Computed values

compound  symmetry  case  functional  result
wurtzite-derived Zn3MoN4  -  temperature: 300, grain: 20, mass of: Zn, mass: 24.3  Boltzmann equation in r2SCAN, with Zn's mass set to 24.3  share of the lattice thermal conductivity that is tunnelling between modes at 300 K by the Boltzmann equation in r2SCAN, with one element's mass changed 1.00 %; share of the heat-carrying phonons' scattering that is by four-phonon collisions at 300 K by the Boltzmann equation in r2SCAN, with one element's mass changed 6.0 %; free path beyond which half of the heat is carried at 300 K by the Boltzmann equation in r2SCAN, with one element's mass changed 300.2 nm; lattice thermal conductivity along a at 300 K by the Boltzmann equation in r2SCAN, with one element's mass changed 46.60 W/(m K); lattice thermal conductivity along b at 300 K by the Boltzmann equation in r2SCAN, with one element's mass changed 40.78 W/(m K); lattice thermal conductivity along c at 300 K by the Boltzmann equation in r2SCAN, with one element's mass changed 47.99 W/(m K)
defect chalcopyrite ZnGa2S4  I-4  -  an optimally tuned hybrid (PBE-based, with a spin-orbit correction)  computed excess of the least direct gap over the band gap, by the optimally tuned hybrid 0.00 eV